First-principles data

| crystal | symmetry | case | method | remark | result |
|---|---|---|---|---|---|
| Hf2Ge | I4/mcm | Na substituting for Hf, 1 in 16 | MS0 | - | DOS within ~0.4 eV of EF 0.593 states/eV per atom |
| HfSiC2 | P6_3mc | tin-for-silicon substitution (Sn_Si) (site 2 of 2), 1 of 12 replaced | HSE | doubtful: it includes the strain energy of another functional's geometry | substitution energy 1.18 eV |
| Ca4GeTe5 | I4 | - | HSE | - | V/N 31.7 Å³/atom |
| Ru7Ge2Si5 | P4/mmm | - | HISS | - | DOS within ~0.4 eV of EF 0.095 states/eV per atom |
| Cr2TiW2N5 | P3m1 | boron-for-nitrogen substitution (B_N) (site 1 of 5), 1 of 20 replaced | r²SCAN | doubtful | DOS within ~0.4 eV of EF 0.382 states/eV per atom; spin polarization ratio near the Fermi energy 10.12 %; M_tot per cell 1.375 μB; largest local magnetic moment (spin contribution) 2.847 μB |
| CoS2O6F2 | P-3 | two-dimensional (2D) nanosheet, 1-layer | LDA+U | - | net magnetization 0.27 μB/atom |
| Ta4FeRh | - | (101) film, about 8 Å thick, with Ru for the outermost Fe | DFT-LDA | - | work function Φ 4.29 eV |
| Mg3Y3CuSi2 | P-62m | hafnium-for-yttrium substitution (Hf_Y), 1 of 9 replaced | r²SCAN | - | substitution energy 1.12 eV |
| Pd6SnSb2 | P-62m | (10-10) surface, 12.9 Å film | WC | doubtful: it includes the strain energy of another functional's geometry | surface energy γ 1.25 J/m^2 |
| ordered Mg0.5Cd0.5S0.5Te0.5 | Pmc2_1 | - | SevenNet-0 (machine-learned potential) | - | V/N 29.5 Å³/atom |
| N5S5Cl | C2/c | iodine-for-chlorine substitution (I_Cl), 1 of 4 replaced | r²SCAN+D3(BJ) | - | lattice constant a 8.008 Å; cell length b 14.25 Å; c 7.475 Å; mean distance between the dopant and its 16 nearest neighbours 3.611 Å; change in average atomic volume 5.059 % |
| BaMn2Sn2 | I4/mmm | neutral helium at an interstitial site (He_i), relative to the pure elements, supercell of 25 atoms | GGA-PBEsol | - | ΔEf 1.63 eV |